DFT results

DFT (r2SCAN) run on bromellite (beryllium monoxide), neutral missing O atom (v_O), O-rich finished: formation energy = 8.01 eV
DFT (r2SCAN) run on tetragonal Mg3 Ru1 Tm2 (space group P4/mmm, No. 123), neutral missing Tm atom (v_Tm), Tm-rich finished: formation energy = 3.07 eV
DFT (r2SCAN) run on cubic Al5 Mn24 (space group I-43m, No. 217), neutral missing Mn atom (v_Mn), Mn-rich finished: formation energy = 0.13 eV
r2SCAN+rVV10 run on orthorhombic Ag1 Cd2 Ga1 S4 (space group Pmn21, No. 31), neutral missing Ag atom (v_Ag), Ag-rich finished: formation energy = 1.35 eV
DFT (r2SCAN) run on CaCd2 (space group Imma), neutral Ca vacancy, Ca-rich finished: formation energy = 2.28 eV
DFT (r2SCAN) run on Ti8O2N3 (space group C2/m), neutral N vacancy, N-rich finished: formation energy = 3.90 eV
r2SCAN+rVV10 run on tetragonal Cl4 Rb2 Te1 (space group I4/mmm, No. 139), neutral missing Te atom (v_Te), Te-rich finished: formation energy = 2.08 eV
DFT (r2SCAN) run on hexagonal Ba1 Bi1 Pd1 (space group P-6m2, No. 187), neutral missing Bi atom (v_Bi), Bi-rich finished: formation energy = 2.32 eV
r2SCAN+rVV10 run on tetragonal Bi1 O1 S1 (space group I4/mmm, No. 139), neutral missing Bi atom (v_Bi), Bi-rich finished: formation energy = 3.45 eV
DFT (r2SCAN) run on Sr3Ag4Ge4 (space group Immm), neutral Sr vacancy, Sr-rich finished: formation energy = 3.61 eV
r2SCAN+rVV10 run on monoclinic Ge1 Sc4 Te4 (space group C2/m, No. 12), neutral missing Te atom (v_Te), Te-rich finished: formation energy = 3.14 eV
DFT (r2SCAN) run on Zn3InGaO6 (space group R3m), neutral Zn vacancy, Zn-rich finished: formation energy = 6.42 eV
DFT (r2SCAN) run on tetragonal Cu1 In1 S4 Sn1 (space group I-4, No. 82), neutral missing In atom (v_In), In-rich finished: formation energy = 4.17 eV
DFT (r2SCAN) run on orthorhombic Ag4 La3 Si4 (space group Immm, No. 71), neutral missing La atom (v_La), La-rich finished: formation energy = 4.57 eV
DFT (r2SCAN) run on cubic Mn2 O7 Y2 (space group Fd-3m, No. 227), neutral missing O atom (v_O), O-rich finished: formation energy = 3.22 eV
r2SCAN+U run on NiSnTeO6 (space group P-31c), neutral O vacancy, O-rich finished: formation energy = 3.29 eV
r2SCAN+rVV10 run on tetragonal CdIn2Se4 (cadmium indium selenide) (space group I-42m, No. 121), neutral missing Se atom (v_Se), Se-rich finished: formation energy = 2.37 eV
r2SCAN+rVV10 run on Ag2ZnGeTeS3 (space group P1), neutral Zn vacancy, Zn-rich finished: formation energy = 2.69 eV
DFT (r2SCAN) run on orthorhombic Li3FeN2 (lithium nitridoferrate(III)) (space group Ibam, No. 72), neutral missing N atom (v_N), N-rich finished: formation energy = 3.01 eV
r2SCAN+rVV10 run on AgHg2GaSe4 (space group I-42m), neutral Se vacancy, Se-rich finished: formation energy = 1.73 eV
DFT (r2SCAN) run on HfZrN (space group P3m1), neutral N vacancy, N-rich finished: formation energy = 4.06 eV
DFT (r2SCAN) run on orthorhombic In1 La2 N1 (space group Cmcm, No. 63), neutral missing N atom (v_N), N-rich finished: formation energy = 3.35 eV
DFT (r2SCAN) run on monoclinic Bi2 Pd3 Te2 (space group C2/m, No. 12), neutral missing Bi atom (v_Bi), Bi-rich finished: formation energy = 0.86 eV
DFT (r2SCAN) run on orthorhombic Ag3 Ca4 Zn1 (space group Pmm2, No. 25), neutral missing Zn atom (v_Zn), Zn-rich finished: formation energy = 0.69 eV